First-principles data

At the r2SCAN level, gamma-CuBr shows a formation energy of -0.34 eV/atom. Measurements on it find a formation enthalpy of -0.544 eV/atom (cubic). According to r2SCAN, SnCuEuGe24Si32P5 [#1] has a formation energy of 0.02 eV/atom. According to r2SCAN, Zr12Hf9N22 [#156] has a formation energy of -1.90 eV/atom. According to r2SCAN+rVV10, BeWH4CO4 [#186] has a formation energy of -1.48 eV/atom.